Calculated properties

Pb4Sn4S4TeSe3 [R3m] by PBEsol => alloy formation enthalpy from the R3m parent compounds PbSnSSe and PbSnSTe 7.654 meV atom⁻¹